| formula | symmetry | case | method | remark | result |
|---|---|---|---|---|---|
| wurtzite AlN | - | Mn_Al, neutral, 4 unpaired electrons, 1e20 defects/cm³, averaged over directions | HSE06 (partly with r2SCAN force constants) + T-matrix and Boltzmann transport | the same calculation in r2SCAN missed its lab check; leaves out scattering by the defect's spin or reorientation | lattice thermal conductivity at 300 K (with only the defect's mass change) 230 W/(m K); lattice thermal conductivity at 300 K (with only the defect's force-constant change) 179 W/(m K) |
| 4H-SiC | P63mc | Sn_Si, 4H polytype, hexagonal (h) Si site, neutral, 1e20 defects/cm³, averaged over directions | HSE06 (partly with r2SCAN force constants) + T-matrix and Boltzmann transport | the same calculation in r2SCAN missed its lab check; from a small supercell, whose images affect the defect strongly | lattice thermal conductivity at 300 K (with only the defect's mass change) 177 W/(m K); lattice thermal conductivity at 300 K (with only the defect's force-constant change) 382 W/(m K) |
| diamond cubic Si | Fd-3m | Pb_Si, neutral | PBEsol (partly with r2SCAN force constants) + T-matrix and Boltzmann transport | the same calculation in r2SCAN missed its lab check | lattice thermal conductivity at 300 K (1e17 defects/cm³) 129 W/(m K); lattice thermal conductivity at 300 K (1e18 defects/cm³) 119 W/(m K); lattice thermal conductivity at 300 K (1e19 defects/cm³) 96.6 W/(m K); lattice thermal conductivity at 300 K (1e20 defects/cm³) 51.1 W/(m K) |
| zinc blende InP | F-43m | N_P, neutral, 1e20 defects/cm³ | HSE06 (partly with r2SCAN force constants) + T-matrix and Boltzmann transport | the same calculation in r2SCAN missed its lab check | lattice thermal conductivity at 300 K (with only the defect's mass change) 68.5 W/(m K); lattice thermal conductivity at 300 K (with only the defect's force-constant change) 47.4 W/(m K) |
| zinc blende GaAs | F-43m | Ge_Ga, charge +1, no free-carrier scattering, 1e20 defects/cm³ | HSE06 (partly with r2SCAN force constants) + T-matrix and Boltzmann transport | the same calculation in r2SCAN missed its lab check on dopants that give free carriers; the defect's scattering is probably a little low | lattice thermal conductivity at 300 K (with only the defect's force-constant change) 43.3 W/(m K) |
| MgO | Fm-3m | Se on O's site, neutral | HSE06 (partly with r2SCAN force constants) + T-matrix and Boltzmann transport | the same calculation in r2SCAN missed its lab check | lattice thermal conductivity at 300 K (1e17 defects/cm³) 54.8 W/(m K); lattice thermal conductivity at 300 K (1e18 defects/cm³) 54.5 W/(m K); lattice thermal conductivity at 300 K (1e19 defects/cm³) 51.4 W/(m K); lattice thermal conductivity at 300 K (1e20 defects/cm³) 38.0 W/(m K); lattice thermal conductivity at 300 K (1e21 defects/cm³) 18.1 W/(m K) |
| ZnInGaO4 | R3m | interstitial Mg, ordered model, charge +2, no free-carrier scattering, averaged over directions | PBEsol (partly with r2SCAN force constants) + T-matrix and Boltzmann transport | the same calculation in r2SCAN missed its lab check on dopants that give free carriers; the defect's scattering is probably a little low; the real, disordered material conducts heat much less well | lattice thermal conductivity at 300 K (1e17 defects/cm³) 23.2 W/(m K); lattice thermal conductivity at 300 K (1e18 defects/cm³) 23.1 W/(m K); lattice thermal conductivity at 300 K (1e19 defects/cm³) 22.3 W/(m K); lattice thermal conductivity at 300 K (1e20 defects/cm³) 18.4 W/(m K); lattice thermal conductivity at 300 K (1e21 defects/cm³) 11.1 W/(m K) |
| α-Al2O3 | R-3c | P on O's site, charge -1, no free-carrier scattering, 1e20 defects/cm³, averaged over directions | HSE06 (partly with r2SCAN force constants) + T-matrix and Boltzmann transport | the same calculation in r2SCAN missed its lab check on dopants that give free carriers; the defect's scattering is probably a little low | lattice thermal conductivity at 300 K (free paths limited by boundaries to 20 nm) 10.0 W/(m K); lattice thermal conductivity at 300 K (free paths limited by boundaries to 100 nm) 15.5 W/(m K); lattice thermal conductivity at 300 K (free paths limited by boundaries to 1000 nm) 22.8 W/(m K) |